First-principles data

We ran r2SCAN+rVV10 on Nb on Mo's site beside Cl on S's site in free-standing monolayer 2H-MoS₂ (remark: a lower bound, as the guest's own compounds aren't counted; not checked against measurements) and found that its formation energy of the neutral defect in the Mo-rich limit, with Nb and Cl chemical potentials taken from bcc Nb and gaseous Cl₂ is -2.52 eV and its formation energy of the neutral defect in the S-rich limit, with Nb and Cl chemical potentials taken from bcc Nb and gaseous Cl₂ is -3.91 eV.

When OH on S's site in free-standing monolayer PdS2 (pentagonal) is calculated with rev-vdW-DF2 (remark: not checked against measurements), the formation energy when neutral (from O2 gas, H2 gas and α-S) is -0.34 eV.

We ran r2SCAN+rVV10 on the S_Se/V_Se complex (vacancy on the opposite side of the layer) in free-standing monolayer 2H-WSe₂ (remark: a lower bound, as the guest's own compounds aren't counted; not checked against measurements) and found that its E^f[D^0] at the W-rich limit, with α-S as the S reservoir is 0.74 eV and its E^f[D^0] at the Se-rich limit, with α-S as the S reservoir is 2.36 eV.

We ran hybrid DFT (HSE06) on Nb on Mo's site beside O on Te's site in free-standing monolayer 2H-MoTe₂ (remark: a lower bound, as the guest's own compounds aren't counted; not checked against measurements) and found that its formation energy of the neutral defect in the Mo-rich limit, with Nb and O chemical potentials taken from bcc Nb and gaseous O₂ is -2.94 eV and its formation energy of the neutral defect in the Te-rich limit, with Nb and O chemical potentials taken from bcc Nb and gaseous O₂ is -3.44 eV.

When Re on Mo's site beside O on Se's site in free-standing monolayer 2H-MoSe₂ is calculated with rev-vdW-DF2 (remark: a lower bound, as the guest's own compounds aren't counted; not checked against measurements), the formation energy of the uncharged defect under molybdenum-rich conditions, with rhenium from hexagonal close-packed rhenium and oxygen from O₂ gas is -0.62 eV and the formation energy of the uncharged defect under selenium-rich conditions, with rhenium from hexagonal close-packed rhenium and oxygen from O₂ gas is -1.54 eV.

We ran hybrid DFT (HSE06) on Hf adatom on a freestanding 1T-phase HfS₂ monolayer (remark: depends on the cell's size; not checked against measurements) and found that its neutral formation energy referenced to hcp Hf is 1.71 eV, its ΔE_f, neutral charge state, Hf-rich conditions is 1.71 eV and its ΔE_f, neutral charge state, S-rich conditions is 7.02 eV.